DFT results

ScHI2 in R3m was studied in mBJ, where its conduction-band effective mass equals 1.37 m_e.